{"compound": "Mo2Co", "space_group": "I4/mcm", "method": "PBEsol", "near-Fermi-level density of states (DOS, window half-width ≈ 0.2 eV) [states/eV per atom]": 1.056, "modulus of rigidity (Hill average) [GPa]": 118.1, "Young's modulus (Voigt–Reuss–Hill average) [GPa]": 311.5, "elastic modulus C11 [GPa]": 428.4, "elastic modulus C12 [GPa]": 231.0, "elastic modulus C13 [GPa]": 196.9}